- monoclinic HfO2, Ba_Hf–Ta_Hf pair, charge 0, spin 1/2, about C1 symmetry, nucleus: O with 3 Hf at 2.05 to 2.12 Å, 2.67 Å from the atom with the most spin: PBEsol on HSE06 geometries (remark: this charge is never the stable one) isotropic ¹⁷O hyperfine coupling a -4.73 MHz, axial ¹⁷O hyperfine coupling b (A∥ = a + 2b) -5.37 MHz, quadrupole coupling eQVzz/h of ¹⁷O -0.46 MHz, net spin on the atom (in its Voronoi cell) 0.033 electrons
- bixbyite In2O3, Zr_In–V_In pair, charge -1, spin 1/2, on the In site with 6 O at a mean 2.18 Å and the In site with 6 O at a mean 2.19 Å, about C1 symmetry, nucleus: O with 4 In at 2.14 to 2.27 Å, 2.67 Å from the atom with the most spin: HSE06 (remark: this charge is never the stable one) isotropic ¹⁷O hyperfine coupling a -3.78 MHz, axial ¹⁷O hyperfine coupling b (A∥ = a + 2b) -7.40 MHz, quadrupole coupling eQVzz/h of ¹⁷O 1.66 MHz, field-gradient asymmetry η 0.83, net spin on the atom (in its Voronoi cell) 0.038 electrons, net s spin on the atom (in its PAW sphere) 0.001 electrons
- α-Al2O3 (R-3c), Y on Al's site next to Y on Al's site, charge -1, spin 1/2, about C1 symmetry, nucleus: O with 4 Al at 1.91 to 2.06 Å, 3.05 Å from the atom with the most spin: PBEsol on HSE06 geometries isotropic ¹⁷O hyperfine coupling a -34.8 MHz, axial ¹⁷O hyperfine coupling b (A∥ = a + 2b) -0.49 MHz, quadrupole coupling eQVzz/h of ¹⁷O 1.28 MHz, net spin on the atom (in its Voronoi cell) 0.020 electrons
- hafnon (HfSiO4), Co_Hf, charge 0, spin 5/2, about Cs symmetry, nucleus: O with 1 Si at 1.66 Å and 1 Hf at 2.15 Å, 2.78 Å from the atom with the most spin: DD-PBE0 on HSE06 geometries isotropic ¹⁷O hyperfine coupling a -10.0 MHz, axial ¹⁷O hyperfine coupling b (A∥ = a + 2b) -24.0 MHz, quadrupole coupling eQVzz/h of ¹⁷O -13.2 MHz, net spin on the atom (in its Voronoi cell) 0.755 electrons
- m-ZrO2, Co_Zr, charge +1, spin 2, about C1 symmetry, nucleus: O with 1 Co at 2.02 Å and 3 Zr at 2.17 to 2.51 Å, 2.02 Å from the atom with the most spin: HSE06 (remark: a lower, rearranged state exists; the ground state is unsure) isotropic ¹⁷O hyperfine coupling a -4.66 MHz, axial ¹⁷O hyperfine coupling b (A∥ = a + 2b) -1.63 MHz, quadrupole coupling eQVzz/h of ¹⁷O -4.86 MHz, field-gradient asymmetry η 0.34, net spin on the atom (in its Voronoi cell) -0.015 electrons, net s spin on the atom (in its PAW sphere) 0.002 electrons
- rutile TiO2, Ga_Ti–V_O pair, charge +2, spin 1/2, about C1 symmetry, nucleus: O with 2 Ti at 1.90 to 2.01 Å and 1 Ga at 1.95 Å, 2.68 Å from the atom with the most spin: DD-PBE0 on HSE06 geometries isotropic ¹⁷O hyperfine coupling a -2.86 MHz, axial ¹⁷O hyperfine coupling b (A∥ = a + 2b) -4.33 MHz, quadrupole coupling eQVzz/h of ¹⁷O -3.15 MHz, net spin on the atom (in its Voronoi cell) 0.022 electrons
- ordered Hf0.5Zr0.5O2 (Pc), Al_Hf–N_O pair, polar orthorhombic phase, Hf and Zr in alternate (001) planes, charge +3, spin 1/2, on the O site with 2 Hf and 1 Zr at a mean 2.11 Å, about C1 symmetry, nucleus: O with 1 Al at 1.89 Å, 1 Hf at 2.15 Å and 2 Zr at 2.23 to 2.28 Å, 2.61 Å from the atom with the most spin: r2SCAN on HSE06 geometries (remark: in a test radical the isotropic part was over 25% off the all-electron value) isotropic ¹⁷O hyperfine coupling a -1.37 MHz, axial ¹⁷O hyperfine coupling b (A∥ = a + 2b) -2.15 MHz
- β-Ga2O3, Bi_Ga, charge +1, spin 1/2, on the Ga site with 6 O at a mean 2.00 Å, about Cs symmetry, nucleus: O with 2 Ga at 1.84 Å and 1 Bi at 2.14 Å, 2.14 Å from the atom with the most spin: r2SCAN on HSE06 geometries (remark: in a test radical the isotropic part was over 25% off the all-electron value) isotropic ¹⁷O hyperfine coupling a -94.7 MHz, axial ¹⁷O hyperfine coupling b (A∥ = a + 2b) -18.3 MHz
- sinoite (Si2N2O), Al_Si–F_O pair, charge -1, spin 1/2, about C1 symmetry, nucleus: O with 2 Si at 1.62 to 1.63 Å, 3.9 Å from the atom with the most spin: HSE06 (remark: this charge is never the stable one) isotropic ¹⁷O hyperfine coupling a -8.96 MHz, axial ¹⁷O hyperfine coupling b (A∥ = a + 2b) -0.62 MHz, quadrupole coupling eQVzz/h of ¹⁷O -5.37 MHz, field-gradient asymmetry η 0.08, net spin on the atom (in its Voronoi cell) 0.005 electrons, net s spin on the atom (in its PAW sphere) 0.001 electrons
- ZnO, Re_Zn, charge +2, spin 3/2, about Cs symmetry, nucleus: O with 1 Re at 1.92 Å and 3 Zn at 2.03 to 2.15 Å, 1.92 Å from the atom with the most spin: HSE06 isotropic ¹⁷O hyperfine coupling a -3.27 MHz, axial ¹⁷O hyperfine coupling b (A∥ = a + 2b) -4.05 MHz, quadrupole coupling eQVzz/h of ¹⁷O 2.68 MHz, field-gradient asymmetry η 0.59, net spin on the atom (in its Voronoi cell) 0.123 electrons, net s spin on the atom (in its PAW sphere) 0.001 electrons
- C (Fd-3m), O on C's site next to O on C's site, charge -1, spin 1/2, about Cs symmetry, nucleus: O with 2 C at 1.37 Å, part of the defect, 2.61 Å from the atom with the most spin: HSE06 isotropic ¹⁷O hyperfine coupling a 6.77 MHz, axial ¹⁷O hyperfine coupling b (A∥ = a + 2b) -4.61 MHz, quadrupole coupling eQVzz/h of ¹⁷O -13.6 MHz, field-gradient asymmetry η 0.53, net spin on the atom (in its Voronoi cell) 0.020 electrons, net p spin on the atom (in its PAW sphere) 0.020 electrons
- cubic Y2O3 (Ia-3), Hf on Y's site next to a vacancy of Y, charge -1, spin 1/2, on the Y site with 6 O at a mean 2.28 Å and the Y site with 6 O at a mean 2.28 Å, about C1 symmetry, nucleus: O with 3 Y at 2.14 to 2.21 Å, 3.18 Å from the atom with the most spin: DD-PBE0 on HSE06 geometries (remark: this charge is never the stable one) isotropic ¹⁷O hyperfine coupling a -3.23 MHz, axial ¹⁷O hyperfine coupling b (A∥ = a + 2b) -3.67 MHz, quadrupole coupling eQVzz/h of ¹⁷O -1.44 MHz, net spin on the atom (in its Voronoi cell) 0.021 electrons